Simulation summary

r²SCAN run on LiBeSi3N5 [No. 4] finished: ε∞ (r2SCAN) = 4.19
r²SCAN run on HfAuGa [No. 187] finished: E_form = -0.6 eV per atom
r²SCAN run on RbY(SO4)2 [No. 164] finished: theoretical density = 2.94 g/cm³, E_hull (compound itself excluded from the hull) = 25 meV atom⁻¹, crystal binding energy relative to isolated atoms = 5.04 eV per atom
r2SCAN+rVV10 run on LiIrS2 [No. 164] finished: theoretical density = 6.99 g/cm³, E_hull (compound itself excluded from the hull) = 7 meV atom⁻¹, crystal binding energy relative to isolated atoms = 4.73 eV per atom
r2SCAN+rVV10 run on Tl3SeBr [Cmcm] finished: E_form = -0.5 eV per atom
r²SCAN run on Ca6AlSbO2 [No. 123] finished: E_form = -1.7 eV per atom
r²SCAN run on Rb3TlNb4N8 [No. 19] finished: theoretical energy gap = 2.2 eV
r²SCAN run on HfSi2PoO8 [No. 82] finished: magnetization M = 0.0 μB per atom